Simulation summary

Within DFT-r2SCAN, the La4CoTe2(100) surface (#139) (7.3 Å film) is found to have an E_vac − EF of 2.65 eV.
A sheet of W2N3 (P63/mmc) (3 layers) was studied in r2SCAN+D3(BJ), where its E_vac − EF equals 7.18 eV.
The (10-10) surface of Ti3Rh4Au (R-3m) (6.3 Å film) was studied in v2-sregTM, where its E_vac − EF equals 4.15 eV.
Within HSE12s, the RhAg8(110) surface (#139) (12.0 Å film) is found to have an E_vac − EF of 4.09 eV.
Within DFT-HSE06, the V8Cr(101) surface (#139) (5.6 Å film) is found to have an E_vac − EF of 3.67 eV.
the Ca2PdCuAl4(010) surface (#38) (6.2 Å film) was studied in DFT-r2SCAN, where its E_vac − EF equals 3.65 eV.
Within vdW-DF2, the (10-10) surface of Y3Pd2Sn3 (P-62m) (13.1 Å film) is found to have an E_vac − EF of 3.97 eV.
Within DFT-HSE06, the (110) surface of La6Co2N (C2/m) (7.5 Å film) is found to have an E_vac − EF of 2.47 eV.
Within rVV10, a sheet of IrNi3Se8 (P-3m1) (3 layers) is found to have an E_vac − EF of 5.32 eV.
Within DFT-PBEsol, the YZrAs(100) surface (#139) (6.1 Å film) is found to have an E_vac − EF of 3.34 eV.
Within r2SCAN+rVV10+SOC, the HfCoSi(001) surface (#62) (7.0 Å film) is found to have an E_vac − EF of 3.81 eV.
Within DFT-PBEsol, the CoNiGe2(010) surface (#31) (10.6 Å film) is found to have an E_vac − EF of 4.74 eV.
the Fe3Ga2(10-11) surface (#166) (12.5 Å film) was studied in DFT-r2SCAN, where its E_vac − EF equals 4.42 eV.
A slab cut parallel to the (10-10) plane of Ca2MgIn6 (about 11 Å thick (on the ordered crystal's own axes), with Al for the outermost In) was studied in DFT-r2SCAN, where its E_vac − EF equals 3.46 eV.
A slab cut parallel to the (100) plane of Mg2LaSnGe (about 9 Å thick, with Cd for the outermost Mg) was studied in DFT-HSE06, where its E_vac − EF equals 3.26 eV.
Within SCAN, the CoSb2-type iridium pernitride(001) surface (9.3 Å film) is found to have an E_vac − EF of 5.19 eV.
the Mn2FeCo(100) surface (#139) (5.2 Å film) was studied in DFT-HSE06 (remark: doubtful), where its E_vac − EF equals 3.71 eV.
Within DFT-PBEsol, the Pd3Sb2(010) surface (#72) (21.7 Å film) is found to have an E_vac − EF of 4.52 eV.
the TiNb3C2P2(11-20) surface (#156) (8.1 Å film) was studied in r2SCAN+SOC, where its E_vac − EF equals 4.04 eV.
the TaMo(100) surface (#12) (4.0 Å film) was studied in HISS (remark: doubtful), where its E_vac − EF equals 4.17 eV.
the USbS(100) surface (#129) (8.0 Å film) was studied in DFT (LDA), where its E_vac − EF equals 4.17 eV.
the Ta5Au(100) surface (#65) (6.9 Å film) was studied in DFT-r2SCAN, where its E_vac − EF equals 4.21 eV.
Within DFT-PBEsol, a substitutional tellurium impurity at the selenium site (2-fold site) in a sheet of WSnS2Se2 (25% Te) (remark: doubtful) is found to have an E_vac − EF of 5.52 eV.
Within v2-sregTM, an isolated sheet of NbTi2SnS8 (#5) (3 layers) is found to have an E_vac − EF of 5.73 eV.
the Ba3Ti2O6(101) surface (#139) (3.9 Å film) was studied in DFT-PBEsol, where its E_vac − EF equals 2.26 eV.
Within DFT-r2SCAN, a slab cut parallel to the (111) plane of PdIn2 (about 7 Å thick, with Cd for the outermost In) (remark: doubtful) is found to have an E_vac − EF of 3.76 eV.
The (11-20) surface of LaAu2ZnAl2 (P-3m1) (6.6 Å film) was studied in r2SCAN+SOC, where its E_vac − EF equals 4.06 eV.
The (101) surface of LaTa2Fe3 (P4/mmm) (11.6 Å film) was studied in DFT-HSE06, where its E_vac − EF equals 3.43 eV.
Within DFT-r2SCAN, the TaCoCuAl(110) surface (#216) (6.3 Å film) is found to have an E_vac − EF of 4.62 eV.
Within rev-vdW-DF2, the TiMnCoGe(110) surface (#216) (4.1 Å film) (remark: doubtful) is found to have an E_vac − EF of 4.45 eV.
A slab cut parallel to the (010) plane of Ir2Pt (about 12 Å thick, with Co for the outermost Ir) was studied in vdW-DF-cx, where its E_vac − EF equals 5.29 eV.
Within DFT-r2SCAN, the TiCrMnAl(110) surface (#216) (6.3 Å film) (remark: doubtful) is found to have an E_vac − EF of 4.44 eV.